Calculated properties

compound  case  method  remark  result
amorphous Si₃N₄ with 4.3×10¹⁴ cm⁻² NH₂ and 4.3×10¹⁴ cm⁻² NH  reaction [C5H7O2]* + HfCp2Me2 → Me* + [C5H7O2]Hf(C5H5)2Me (HfCp2Me2 = bis(cyclopentadienyl)dimethylhafnium) at a full inhibitor layer of acetylacetone (enol) (bound by Hacac + NH2* → C5H7O2* + NH3; 3.4 per nm²), 1.16 nm² supercell, gas pressure 10 Pa  transition-state theory on r2SCAN+rVV10  not checked against measurements; from a constrained structure, not a true saddle; its edge-sharing tetrahedra may be unusually reactive; one patch of a glass that a learned potential made; the slab has a lower form; with estimated vibrations  Arrhenius activation energy of the reaction from the adsorbed state at 250 °C 5.11 eV; base-10 logarithm of the Arrhenius A factor for reaction from the adsorbed precursor state in s⁻¹ at 250 °C 10.9; decadic logarithm of the rate coefficient in s⁻¹ for reaction out of the adsorbed state at 250 °C -38.3; lg of the reactive collision probability at the surface at 250 °C -49.9
methylated amorphous SiO2 (a model of SiOCH), with 2.8 Si-CH3 and 1.4 OH per nm²  reaction O-H* + Ru(EtCp)2 → O-Ru(EtCp)* + EtCpH (Ru(EtCp)2 = bis(ethylcyclopentadienyl)ruthenium) at a full inhibitor layer of bis(dimethylamino)dimethylsilane (bound by SiMe2(NMe2)2 + H* → SiC4H12N* + C2H7N; 0.7 per nm²), 1.45 nm² cell, gas at 10 Pa  transition-state theory on HSE06-D3(BJ)//r2SCAN+rVV10  not checked against measurements; an unconfirmed saddle; one patch of a glass that a learned potential made; the slab may have a lower form; with estimated vibrations  Arrhenius activation energy of the reaction from the adsorbed state at 250 °C 2.53 eV; decadic logarithm of the rate coefficient in s⁻¹ for reaction out of the adsorbed state at 250 °C -11.2; decadic logarithm of the reverse reaction rate constant, k in s⁻¹, at 250 °C 8.3; lg of the reactive collision probability at the surface at 250 °C -22.8
bare Cu(111)  reaction Hf(NMe2)4 → C8H23HfN4* + H* (by C-H scission; Hf(NMe2)4 = tetrakis(dimethylamido)hafnium) at a full inhibitor layer of acetic acid (bound by AcOH → C2H3O2* + ½ H2; 6.7 per nm²), 1.48 nm² cell, gas at 10 Pa  transition-state theory on optB88-vdW//r2SCAN+rVV10  not checked against measurements; the inhibitors move aside, over an unknown barrier; with estimated vibrations  Arrhenius activation energy of the reaction from the adsorbed state at 250 °C 1.26 eV; decadic logarithm of the rate coefficient in s⁻¹ for reaction out of the adsorbed state at 250 °C -2.3; decadic logarithm of the reverse reaction rate constant, k in s⁻¹, at 250 °C 2.9; lg of the reactive collision probability at the surface at 250 °C -15.2
pristine Ru(0001)  reaction RuCpEt(CO)2 → C9H9O2Ru* + H* (by C-H scission; RuCpEt(CO)2 = dicarbonyl(cyclopentadienyl)(ethyl)ruthenium) at a full inhibitor layer of aniline (bound by aniline → C6H6N* + ½ H2; 1.9 per nm²), 1.57 nm² supercell, gas pressure 10 Pa  transition-state theory on r2SCAN+rVV10  not checked against measurements; a higher saddle may lie on the way; an unconfirmed saddle; with estimated vibrations  Arrhenius activation energy of the reaction from the adsorbed state at 250 °C 0.41 eV; base-10 logarithm of the Arrhenius A factor for reaction from the adsorbed precursor state in s⁻¹ at 250 °C 13.0; decadic logarithm of the rate coefficient in s⁻¹ for reaction out of the adsorbed state at 250 °C 9.0; decadic logarithm of the reverse reaction rate constant, k in s⁻¹, at 250 °C 6.8; lg of the reactive collision probability at the surface at 250 °C 0.0
amorphous Al2O3 with 7.2 OH per nm²  reaction O-H* + MoCp2H2 → O-MoH2(C5H5)* + CpH (MoCp2H2 = bis(cyclopentadienyl)dihydridomolybdenum) at a full inhibitor layer of bis(dimethylamino)dimethylsilane (bound by SiMe2(NMe2)2 + H* → SiC4H12N* + C2H7N; 1.8 per nm²), less one molecule per cell,, 1.11 nm² cell, gas at 10 Pa  transition-state theory on ωB97M-V//r2SCAN+rVV10  not checked against measurements; one patch of a glass that a learned potential made; the slab has a lower form; with estimated vibrations  Arrhenius activation energy of the reaction from the adsorbed state at 250 °C 2.40 eV; decadic logarithm of the rate coefficient in s⁻¹ for reaction out of the adsorbed state at 250 °C -11.6; decadic logarithm of the reverse reaction rate constant, k in s⁻¹, at 250 °C 6.1; lg of the reactive collision probability at the surface at 250 °C -17.8
TiN(100) (clean surface)  reaction MoO2Cl2 → MoO2Cl* + Cl* at a full inhibitor layer of 1,2,4-triazole (bound by triazole → C2H2N3* + ½ H2; 5.6 per nm²), 1.78 nm² supercell, gas pressure 10 Pa  transition-state theory on rev-vdW-DF2//r2SCAN+rVV10  not checked against measurements; its electronic state is in doubt; with estimated vibrations  Arrhenius activation energy of the reaction from the adsorbed state at 400 °C 1.98 eV; decadic logarithm of the rate coefficient in s⁻¹ for reaction out of the adsorbed state at 400 °C -1.6; log10 of the site-normalized forward reaction rate in s⁻¹ at 400 °C, treating the reaction as irreversible -10.8
OH-terminated amorphous TiO₂ (4.1 OH nm⁻²)  reaction [C6H6N]* + MoCl5 → Cl* + [C6H6N]MoCl4 at a full inhibitor layer of aniline (bound by aniline + OH* → C6H6N* + H2O; 2.7 per nm²), less one molecule per cell,, 1.46 nm² supercell, gas pressure 10 Pa  transition-state theory on r2SCAN+rVV10  not checked against measurements; from a constrained structure, not a true saddle; one patch of a glass that a learned potential made; the products lie above the transition state; with estimated vibrations  Arrhenius activation energy of the reaction from the adsorbed state at 400 °C 0.18 eV; base-10 logarithm of the Arrhenius A factor for reaction from the adsorbed precursor state in s⁻¹ at 400 °C 13.2; decadic logarithm of the rate coefficient in s⁻¹ for reaction out of the adsorbed state at 400 °C 11.9; lg of the reactive collision probability at the surface at 400 °C 0.0
OH-terminated amorphous Ta₂O₅ (4.7 OH nm⁻²)  reaction O-H* + MoCl5 → O-MoCl4* + HCl at a full inhibitor layer of bis(dimethylamino)dimethylsilane (bound by SiMe2(NMe2)2 + H* → SiC4H12N* + C2H7N; 3.1 per nm²), less one molecule per cell,, 1.27 nm² supercell, gas pressure 10 Pa  transition-state theory on r2SCAN+rVV10  not checked against measurements; an unconfirmed saddle; one patch of a glass that a learned potential made; other bonds change too; the adsorbed precursor is ionized, so this holds only at about one per cell; the slab has a lower form; with estimated vibrations  Arrhenius activation energy of the reaction from the adsorbed state at 400 °C 0.20 eV; base-10 logarithm of the Arrhenius A factor for reaction from the adsorbed precursor state in s⁻¹ at 400 °C 11.4; decadic logarithm of the rate coefficient in s⁻¹ for reaction out of the adsorbed state at 400 °C 9.9
OH-terminated amorphous HfO₂ (6.7 OH nm⁻²)  reaction [C6H13S]* + HfCp(NMe2)3 → NMe2* + [C6H13S]Hf(C5H5)(NMe2)2 (HfCp(NMe2)3 = (cyclopentadienyl)tris(dimethylamido)hafnium) at a full inhibitor layer of hexanethiol (bound by HexSH + OH* → C6H13S* + H2O; 4.2 per nm²), less one molecule per cell,, 1.19 nm² supercell, gas pressure 10 Pa  transition-state theory on ωB97M-V//r2SCAN+rVV10  not checked against measurements; from a constrained structure, not a true saddle; one patch of a glass that a learned potential made; with estimated vibrations  Arrhenius activation energy of the reaction from the adsorbed state at 250 °C 1.35 eV; decadic logarithm of the rate coefficient in s⁻¹ for reaction out of the adsorbed state at 250 °C -4.9; decadic logarithm of the reverse reaction rate constant, k in s⁻¹, at 250 °C 0.1; lg of the reactive collision probability at the surface at 250 °C -14.7
bare W(110)  reaction Hf(NEtMe)4 → C12H31HfN4* + H* (by C-H scission; Hf(NEtMe)4 = tetrakis(ethylmethylamido)hafnium) at a full inhibitor layer of trimethoxy(propyl)silane (bound by Si(nPr)(OMe)3 → SiC5H13O2* + CH2O* + ½ H2; 2.0 per nm²), less one molecule per cell,, 1.48 nm² cell, gas at 10 Pa  transition-state theory on optB88-vdW//r2SCAN+rVV10  not checked against measurements; an unconfirmed saddle; the reference layer relaxed to a lower form; with estimated vibrations  Arrhenius activation energy of the reaction from the adsorbed state at 250 °C 0.50 eV; decadic logarithm of the rate coefficient in s⁻¹ for reaction out of the adsorbed state at 250 °C 4.6; decadic logarithm of the reverse reaction rate constant, k in s⁻¹, at 250 °C 6.1; lg of the reactive collision probability at the surface at 250 °C -1.7
pristine Mo(110)  reaction EtI → I* + C2H5* (EtI = iodoethane), 1.12 nm² supercell, gas pressure 10 Pa  transition-state theory on r2SCAN+rVV10  this method missed its lab check on sticking probabilities; a lower path may exist; with estimated vibrations  Arrhenius activation energy of the reaction from the adsorbed state at 250 °C 0.05 eV; base-10 logarithm of the Arrhenius A factor for reaction from the adsorbed precursor state in s⁻¹ at 250 °C 11.9; decadic logarithm of the rate coefficient in s⁻¹ for reaction out of the adsorbed state at 250 °C 11.4; decadic logarithm of the reverse reaction rate constant, k in s⁻¹, at 250 °C -9.0; lg of the reactive collision probability at the surface at 250 °C 0.0
bare Co(0001)  reaction SiMe3(NMe2) → C5H14NSi* + H* (by C-H scission; SiMe3(NMe2) = (dimethylamino)trimethylsilane), 0.84 nm² cell, gas at 10 Pa  transition-state theory on rev-vdW-DF2//r2SCAN+rVV10  this method missed its lab check on sticking probabilities  Arrhenius activation energy of the reaction from the adsorbed state at 250 °C 0.43 eV; decadic logarithm of the rate coefficient in s⁻¹ for reaction out of the adsorbed state at 250 °C 9.7; decadic logarithm of the reverse reaction rate constant, k in s⁻¹, at 250 °C 7.4; lg of the reactive collision probability at the surface at 250 °C -1.3